Computed values

1. Q³ α-cristobalite SiO2(101) surface (4.9 SiOH nm⁻²), band of the O-C stretch of CH3 bonded to O (mixed with the Hf-O stretch of O bonded to C and Hf; the higher in wavenumber of 2 such; one mode per cell) at the reacting site after the step O-Hf(OMe)3* + H2O → O-Hf(OH)(OMe)2* + MeOH (earlier: Hf(OMe)4 monomer binds at O-H and loses OMe as MeOH), supercell cross-section 1.6 nm²: r2SCAN+rVV10 (remark: such values missed their lab check in r2SCAN+rVV10; the product may have lower forms) band position (harmonic approximation) 1209 cm⁻¹, ν̃_harm with H replaced by ²H 1205 cm⁻¹